Computed values

r2SCAN+D3(BJ) run on Na2Se4SiZn (space group I-42m, tetragonal) finished: frequency of the lowest Γ-point optical mode (negative values denote imaginary frequencies) = 76.50 cm⁻¹, one-third of the trace of the high-frequency dielectric tensor = 5.564, long-wavelength index of refraction (isotropic average) = 2.359, birefringence Δn (ne − no) = 0.300
r2SCAN run on Ge5Se4Te (space group I4/mmm, tetragonal) finished: D_calc = 5.783 g/cm^3, mean NN distance = 2.775 Å, unit cell dimension a = 4.033 Å, lattice constant c = 28.48 Å, average nearest-neighbor distance at the 6-coordinate Ge site = 2.851 Å
SevenNet-0 (machine-learned potential) run on KORb (space group F-43m, cubic) (remark: without LO-TO splitting) finished: highest phonon wavenumber at q = 0 (without LO–TO splitting) = 148 cm⁻¹
DD-RSH-CAM run on AgKMgS2 (space group P2/c, monoclinic) finished: theoretical band gap Eg = 4.17 eV